Computed values

Formula  Symmetry  System  Functional  Remark  Result
Nb2 P3 Ta1  No. 109  -  WC  -  calculated electronic band gap 0.00 eV
scandium sesquisulfide  No. 12  -  DFT (PBEsol)  -  lowest optical phonon frequency at Γ (imaginary shown as negative) 80.50 1/cm
K2 P2 Si1  No. 72  -  HSE06 hybrid DFT  -  calculated electronic band gap 1.99 eV
Mo1 Rh2 W1  No. 123  -  r2SCAN meta-GGA  -  length of lattice vector a 2.731 Å; c-axis length 7.806 Å; density ρ 13.85 g/cm3; average distance from each atom to its closest neighbor 2.731 Å
Ag1 Al1 Si1 Te4  No. 82  -  DFT-LDA  -  average electron effective mass 0.40 mₑ
Ga7P3As4  R3m  -  PET-OMAD-S (machine-learned potential)  -  Voigt–Reuss–Hill shear modulus 40.16 GPa; VRH Young's modulus 101.1 GPa; C11 132.0 GPa; C12 43.95 GPa; C13 34.16 GPa; C33 140.9 GPa
Ca1 F6 In1 V1  No. 149  -  r2SCAN meta-GGA  -  net magnetic moment μ 0.22 μB per atom
Cu5 W1  No. 155  using the WPt5 cell parameters  DFT (PBEsol)  doubtful: the cells may be in different spin or electronic states, so their differences needn't come from the stated change  density of states within about 0.2 eV of the Fermi energy 0.805 states/eV per atom; ħω_p (directional average) 1.958 eV; ab-plane unscreened plasma frequency 1.992 eV; c-axis Drude plasma frequency 1.889 eV; ρ × λ (directional average) 31.14 10⁻¹⁶ Ω m²; bulk resistivity × MFP, basal plane 32.24 10⁻¹⁶ Ω m²